First-principles data

Within transition-state theory on r2SCAN+rVV10, the reaction [C6H3N3]H* + RuO4 → [C6H3N3]ORuO2(OH)* at a full inhibitor layer of benzotriazole (bound by benzotriazole → C6H4N3* + ½ H2; 5.0 per nm²), less one molecule per cell, on clean (100) surface of TiN (cell footprint 1.78 nm², gas pressure set to 10 Pa) (remark: not checked against measurements; the adsorbed precursor is ionized, so this holds only at about one per cell; with estimated vibrations) is found to have a common logarithm of the net per-site reaction rate in s⁻¹ at 150 °C, competition from other reactions ignored of -4.4, a common logarithm of the net per-site reaction rate in s⁻¹ at 250 °C, competition from other reactions ignored of -3.5 and a common logarithm of the net per-site reaction rate in s⁻¹ at 350 °C, competition from other reactions ignored of -2.9.